Simulation summary

* α-cristobalite SiO$_2$(101) surface with 4.9 Cl atoms per nm², surface Si atom (bonded to 3 O and Cl; 2.4 Å below the surface's top heavy atom; one of 4 alike): HSE06 ΔSCF on r2SCAN+rVV10 geometries (remark: its lab check passed, but had no case like this) vacuum-referenced Si 2p3/2 core-level binding energy calibrated against one experimental peak 109.25 eV, Si 2p3/2 CLS relative to the substrate component 0.19 eV